Calculated properties

r2SCAN with HSE06 band edges run on In2CuPS2 (I-4m2, tetragonal), point defect V(S) (remark: further charges may be stable) finished: number of unpaired electrons per defect of charge -1 = 1
r2SCAN with HSE06 band edges run on GaCuTeS (Cc, monoclinic), point defect Si(Ga) finished: number of unpaired electrons per defect of charge +1 = 0.00, number of unpaired electrons per defect of charge 0 = 1, number of unpaired electrons per defect of charge -1 = 0.00
r2SCAN+rVV10 with HSE06 band edges run on GeAsS (Pnna, orthorhombic), point defect V(S) (remark: further charges may be stable) finished: number of unpaired electrons per defect of charge +2 = 0.00, number of unpaired electrons per defect of charge 0 = 0.00, number of unpaired electrons per defect of charge -1 = 1, number of unpaired electrons per defect of charge -2 = 0.00
r2SCAN+rVV10 with HSE06 band edges run on 2H β-GaSe, point defect N(Se) finished: number of unpaired electrons per defect of charge 0 = 1, number of unpaired electrons per defect of charge -1 = 0.00
r2SCAN with HSE06 band edges run on Ag2MgGeO4 (I-4), Ge vacancy (remark: further charges may be stable) finished: number of unpaired electrons per defect of charge +2 = 0.00, number of unpaired electrons per defect of charge +1 = 1, number of unpaired electrons per defect of charge 0 = 2, number of unpaired electrons per defect of charge -1 = 3
r2SCAN+rVV10 with HSE06 band edges run on rhombohedral GeTe, point defect Zr(Ge) (remark: further charges may be stable) finished: number of unpaired electrons per defect of charge +2 = 0.00, number of unpaired electrons per defect of charge +1 = 1
r2SCAN with HSE06 band edges run on CaSc2S4 (Pnma), Sc on Ca's site finished: number of unpaired electrons per defect of charge +1 = 0.00, number of unpaired electrons per defect of charge 0 = 1
r2SCAN with HSE06 band edges run on tetragonal perovskite TiBaO3, point defect Mo(i) (remark: further charges may be stable; By its imaginary polar vibration the perfect crystal would distort at 0 K, and these numbers are for the undistorted form) finished: number of unpaired electrons per defect of charge +6 = 0.00, number of unpaired electrons per defect of charge +5 = 1, number of unpaired electrons per defect of charge +4 = 2, number of unpaired electrons per defect of charge +2 = 4, number of unpaired electrons per defect of charge +1 = 3
r2SCAN+rVV10 with HSE06 band edges run on Ba5SnTe6 (C2/m), In on Sn's site finished: number of unpaired electrons per defect of charge +1 = 0.00, number of unpaired electrons per defect of charge 0 = 1, number of unpaired electrons per defect of charge -1 = 0.00
r2SCAN with HSE06 band edges run on MgBeSi2P4 (I-4), Be vacancy finished: number of unpaired electrons per defect of charge +2 = 0.00, number of unpaired electrons per defect of charge +1 = 1, number of unpaired electrons per defect of charge 0 = 0.00, number of unpaired electrons per defect of charge -1 = 1, number of unpaired electrons per defect of charge -2 = 0.00
r2SCAN+rVV10 with HSE06 band edges run on 2H-WSe2, point defect Si(i) (remark: further charges may be stable) finished: number of unpaired electrons per defect of charge +2 = 0.00, number of unpaired electrons per defect of charge 0 = 0.00, number of unpaired electrons per defect of charge -1 = 1, number of unpaired electrons per defect of charge -2 = 0.00
r2SCAN with HSE06 band edges run on AuAgO2 (P21/c, monoclinic), point defect Ag(Au) (remark: further charges may be stable) finished: number of unpaired electrons per defect of charge 0 = 0.00, number of unpaired electrons per defect of charge -1 = 1
r2SCAN with HSE06 band edges run on 24R-SiC (R3m, rhombohedral), point defect C(i) finished: number of unpaired electrons per defect of charge +2 = 0.00, number of unpaired electrons per defect of charge +1 = 1
r2SCAN with HSE06 band edges run on HP3-SiS2, point defect Co(Si) finished: number of unpaired electrons per defect of charge +1 = 0.00, number of unpaired electrons per defect of charge 0 = 3, number of unpaired electrons per defect of charge -1 = 4, number of unpaired electrons per defect of charge -2 = 3
r2SCAN with HSE06 band edges run on Zn3CaO4 (Cm, monoclinic), point defect Li(Zn), 2a position with (x, y, z) = (0.24, 0, 0.89) finished: number of unpaired electrons per defect of charge +1 = 0.00, number of unpaired electrons per defect of charge 0 = 1, number of unpaired electrons per defect of charge -1 = 0.00
r2SCAN with HSE06 band edges run on YSeO3F (P21/m, monoclinic), point defect N(O), atomic position 2e: 0.08, 0.25, 0.48 finished: number of unpaired electrons per defect of charge +1 = 0.00, number of unpaired electrons per defect of charge 0 = 1, number of unpaired electrons per defect of charge -1 = 0.00
r2SCAN+rVV10 with HSE06 band edges run on ZnCdTe2 (P3m1, trigonal), point defect V(Zn) finished: number of unpaired electrons per defect of charge 0 = 0.00, number of unpaired electrons per defect of charge -1 = 1, number of unpaired electrons per defect of charge -2 = 0.00
r2SCAN with HSE06 band edges run on AgNO3 (R3c), Ca on Ag's site (remark: further charges may be stable) finished: number of unpaired electrons per defect of charge +1 = 0.00, number of unpaired electrons per defect of charge 0 = 1
r2SCAN with HSE06 band edges run on Al6Ge5 (R-3c), N on Ge's site, site 12c at 0 0 0.14 (remark: further charges may be stable) finished: number of unpaired electrons per defect of charge +1 = 0.00, number of unpaired electrons per defect of charge 0 = 1, number of unpaired electrons per defect of charge -2 = 1, number of unpaired electrons per defect of charge -3 = 0.00
r2SCAN with HSE06 band edges run on Li2CN2 (I4/mmm, tetragonal), vanadium incorporated on the lithium sublattice finished: number of unpaired electrons per defect of charge +2 = 2, number of unpaired electrons per defect of charge +1 = 3, number of unpaired electrons per defect of charge -1 = 3, number of unpaired electrons per defect of charge -2 = 2
r2SCAN with HSE06 band edges run on α-Al2O3, point defect Mg(Al) (remark: further charges may be stable) finished: number of unpaired electrons per defect of charge 0 = 1, number of unpaired electrons per defect of charge -1 = 0.00
r2SCAN with HSE06 band edges run on monoclinic BiBa2SbO6, point defect V(O), Wyck. 4i, x/a = 0.27, y/b = 0, z/c = 0.21 finished: number of unpaired electrons per defect of charge +2 = 0.00, number of unpaired electrons per defect of charge 0 = 0.00, number of unpaired electrons per defect of charge -1 = 1, number of unpaired electrons per defect of charge -2 = 0.00
r2SCAN+rVV10 with HSE06 band edges run on C20H14N2O2 (P-1, triclinic), point defect F(O), Wyck. 2i, x/a = 0.41, y/b = 0.47, z/c = 0.73 (remark: further charges may be stable) finished: number of unpaired electrons per defect of charge +1 = 0.00, number of unpaired electrons per defect of charge 0 = 1
r2SCAN with HSE06 band edges run on GaIn2Cu3Se6 (C2, monoclinic), point defect Cu(In), 2a position with (x, y, z) = (0, 0.5, 0) (remark: further charges may be stable) finished: number of unpaired electrons per defect of charge 0 = 2, number of unpaired electrons per defect of charge -2 = 0.00